Crystal & Symmetry & Functional & Result \\
\hline
TiCoPdSn & F-43m & r2SCAN & Ti 3d electron count per atom (filled states) 2.9; normalized first moment of the occupied Ti 3d projected density of states about EF -2.45 eV; Co 3d electron count per atom (filled states) 7.8; normalized first moment of the occupied Co 3d projected density of states about EF -2.81 eV; Pd 4d electron count per atom (filled states) 9.3; normalized first moment of the occupied Pd 4d projected density of states about EF -4.37 eV \\
Ag2Zn6Ga3 & P-1 & r2SCAN & Ag 4d electron count per atom (filled states) 9.8; normalized first moment of the occupied Ag 4d projected density of states about EF -5.66 eV; Zn 3d electron count per atom (filled states) 10; normalized first moment of the occupied Zn 3d projected density of states about EF -7.89 eV; Ga 4s electron count per atom (filled states) 1.5; normalized first moment of the occupied Ga 4s projected density of states about EF -6.45 eV \\
Ba2Ga & I4/mmm & r2SCAN+rVV10 & Ba 5p electron count per atom (filled states) 6.0; normalized first moment of the occupied Ba 5p projected density of states about EF -14.29 eV; Ga 4s electron count per atom (filled states) 1.8; normalized first moment of the occupied Ga 4s projected density of states about EF -5.62 eV; Ga 4p electron count per atom (filled states) 3.0; normalized first moment of the occupied Ga 4p projected density of states about EF -1.04 eV \\
Br5Hg2Rb & P2_1/m & r2SCAN+rVV10 & Rb 4p electron count per atom (filled states) 6.0; VBM-referenced center of mass of the occupied Rb 4p partial DOS -9.48 eV; Hg 5d electron count per atom (filled states) 9.9; VBM-referenced center of mass of the occupied Hg 5d partial DOS -5.69 eV; Br 4p electron count per atom (filled states) 5.5; VBM-referenced center of mass of the occupied Br 4p partial DOS -1.43 eV \\
Sb3Ti5Zn & P6_3/mcm & r2SCAN & Sb 5p electron count per atom (filled states) 3.7; normalized first moment of the occupied Sb 5p projected density of states about EF -4.01 eV \\
Co2La2Mn & Immm & r2SCAN & Co 3d electron count per atom (filled states) 7.9; normalized first moment of the occupied Co 3d projected density of states about EF -1.53 eV \\
PtRhTi2 & C2/m & r2SCAN & Ti 3d electron count per atom (filled states) 2.8; normalized first moment of the occupied Ti 3d projected density of states about EF -2.19 eV; Rh 4d electron count per atom (filled states) 8.3; normalized first moment of the occupied Rh 4d projected density of states about EF -3.04 eV; Pt 5d electron count per atom (filled states) 8.9; normalized first moment of the occupied Pt 5d projected density of states about EF -4.29 eV \\
gamma-uranyl oxide & I4_1/amd & r2SCAN & U 6d electron count per atom (filled states) 1.6; VBM-referenced center of mass of the occupied U 6d partial DOS -3.15 eV; U 5f electron count per atom (filled states) 2.5; VBM-referenced center of mass of the occupied U 5f partial DOS -1.73 eV; O 2p electron count per atom (filled states) 4.4; VBM-referenced center of mass of the occupied O 2p partial DOS -2.21 eV \\